compound; functional; remark; E_th (thermochemical, 0 K) [eV]
dissociative electron attachment to gas-phase RhCl₃ yielding Cl⁻ and RhCl₂; ωB97M-V//ωB97X-D3(BJ); "not checked against measurements; a ground state's spin is unsure"; -1.65
the gas-phase dissociative electron attachment e⁻ + SnH2(CO) → SnH(CO)⁻ + H; PBE0-D3(BJ)//ωB97X-D3(BJ); not checked against measurements; 1.15
gas-phase dissociative electron attachment e⁻ + RuMeF3 → RuMeF2⁻ + F; r2SCAN-D4//ωB97X-D3(BJ); "not checked against measurements; a ground state's spin is unsure"; 1.82
gas-phase ion-pair formation e⁻ + In(EtCp)Me → InMe⁺ + EtCp⁻ + e⁻; PBE0-D3(BJ)//ωB97X-D3(BJ); not checked against measurements; 6.81
gas-phase electron-impact dissociative ionization Ni(O)H + e⁻ → O⁺ + NiH + 2e⁻; B2GP-PLYP-D3(BJ)//ωB97X-D3(BJ); "not checked against measurements; a ground state's spin is unsure; spin-contaminated"; 16.77
GaBr₂⁻ formation by electron attachment to gas-phase GaFBr₂ with loss of a neutral fluorine atom; B2GP-PLYP-D3(BJ)//ωB97X-D3(BJ); not checked against measurements; 2.03
the gas-phase ion-pair formation e⁻ + Hf(MeCp)2Me → Hf(MeCp)Me⁺ + MeCp⁻ + e⁻; ωB97M-V//ωB97X-D3(BJ); not checked against measurements; 9.05
gas-phase dissociative ionization e⁻ + Zr(OMe)4(NH3) → Zr(OMe)3(NH3)⁺ + OCH3 + 2 e⁻; r2SCAN-D4//ωB97X-D3(BJ); not checked against measurements; 8.93